Simulation summary

CaPd2Au4 (I4/mmm) was studied in HSE06, where its calculated bandgap equals 0.0 eV.

The (010) face of monoclinic CaY5Se6 (C2/m) (film 6.0 angstroms in thickness) was studied in BEEF-vdW, where its calculated bandgap equals 0.0 eV.